DFT results

With HSE, we obtain for a V_N–2H complex near the interface of SiO₂ on the polar Al₀.₂₅Ga₀.₇₅N faces (in Al₀.₂₅Ga₀.₇₅N, 1.3 Å from the metal-polar Al₀.₂₅Ga₀.₇₅N(0001)/SiO₂ interface (no. 1)) (remark: one site in one model; the passivant doesn't stay bonded at the defect; the defect moves or rebonds away from this site; this method missed its lab check) a 69Ga isotropic hyperfine interaction at the main spin-bearing atom, charge state 0 of 4057.1 MHz.